First-principles data

Cu1 Os4 V5 (P4/mmm, No. 123); DFT (PBEsol); lowest ω_opt(Γ) (< 0 if imaginary): 60.18 cm⁻¹
Al1 As6 B1 Ga4 (P3m1, No. 156); GFN1-xTB (tight binding); lowest ω_opt(Γ) (< 0 if imaginary): 31.60 cm⁻¹
O6 Os2 Sr1 (P63/mcm, No. 193); N12; lowest ω_opt(Γ) (< 0 if imaginary): 42.48 cm⁻¹
Ag1 Bi1 F1 La1 (P4/nmm, No. 129); PET-MAD-S 1.6 (machine-learned potential); lowest ω_opt(Γ) (< 0 if imaginary): 48.88 cm⁻¹
Os4 Rh5 (I4/mmm, No. 139); PET-OMat-S (machine-learned potential); lowest ω_opt(Γ) (< 0 if imaginary): 104.0 cm⁻¹
Mo5Al2 (R-3m); EAM (force field); lowest ω_opt(Γ) (< 0 if imaginary): 137.8 cm⁻¹
C1 N1 O1 Rb1 (R3m, No. 160), using the KNCO cell parameters; hybrid DFT (HSE06); lowest ω_opt(Γ) (< 0 if imaginary): 138.8 cm⁻¹
Mn1 V4 (R-3m, No. 166); MACE-MPA-0 (machine-learned potential); lowest ω_opt(Γ) (< 0 if imaginary): 214.0 cm⁻¹
Hg3ZnSe3Te (Pmm2); DFT (PBEsol); lowest ω_opt(Γ) (< 0 if imaginary): 19.66 cm⁻¹
Ir1 Pd1 (I41/amd, No. 141); SevenNet-0 (machine-learned potential); lowest ω_opt(Γ) (< 0 if imaginary): 82.85 cm⁻¹
Ag2 Al1 Zn5 (I4/mmm, No. 139), initial structure: I4/mmm; SevenNet-0 (machine-learned potential); lowest ω_opt(Γ) (< 0 if imaginary): 37.80 cm⁻¹
C6H11F6N2P (P21/c, No. 14), P = 2 GPa; r2SCAN+D3(BJ); lowest ω_opt(Γ) (< 0 if imaginary): 41.91 cm⁻¹
Pt1 Se6 Sn2 (C2/m, No. 12); rev-vdW-DF2; lowest ω_opt(Γ) (< 0 if imaginary): 51.67 cm⁻¹
Al1 Be1 Ir1 Zr1 (F-43m, No. 216); WC; lowest ω_opt(Γ) (< 0 if imaginary): 162.3 cm⁻¹
Co2 Fe1 Ni1 (I-4m2, No. 119); SevenNet-0 (machine-learned potential); lowest ω_opt(Γ) (< 0 if imaginary): 148.7 cm⁻¹
Al2 As4 Ga1 In5 N4 (Pm, No. 6); PET-MAD-S 1.6 (machine-learned potential); lowest ω_opt(Γ) (< 0 if imaginary): 39.47 cm⁻¹
Ti2Nb2AgCu5 (P4mm); PET-OMat-S (machine-learned potential); lowest ω_opt(Γ) (< 0 if imaginary): 47.12 cm⁻¹
C6H8B2Se4 (P-1, No. 2); rVV10; lowest ω_opt(Γ) (< 0 if imaginary): 33.94 cm⁻¹
Mn1 Ni7 (P-6m2, No. 187); PET-OMat-S (machine-learned potential); lowest ω_opt(Γ) (< 0 if imaginary): 138.8 cm⁻¹
Cr3 S4 (R-3, No. 148); SevenNet-0 (machine-learned potential); lowest ω_opt(Γ) (< 0 if imaginary): 103.0 cm⁻¹
hcp copper, ε_biax = +1.5% in the (0001) plane; GFN1-xTB (tight binding); lowest ω_opt(Γ) (< 0 if imaginary): 70.68 cm⁻¹
Cu1 Ta1 W2 (Fm-3m, No. 225); DFT (PBEsol); lowest ω_opt(Γ) (< 0 if imaginary): 87.28 cm⁻¹
Pd1 S2 Tl2 (Cmc21, No. 36); PET-OMat-S (machine-learned potential); lowest ω_opt(Γ) (< 0 if imaginary): 10.78 cm⁻¹
GaVO4 (Pnc2); DFT (r2SCAN); lowest ω_opt(Γ) (< 0 if imaginary): 138.3 cm⁻¹